* CrO2 [Pnma], temperature: 300: Boltzmann equation in the hybrid HSE06 mean ratio of phonon linewidth to phonon frequency at 300 K from the Boltzmann equation with HSE06 force constants 1.16 %, coherence fraction κC/κL at 300 K (HSE06, BTE) 1.44 %
* Ga₃OTi₅(21-32) surface [P6₃/mcm]: r2SCAN surface energy γ 2.0 J/m^2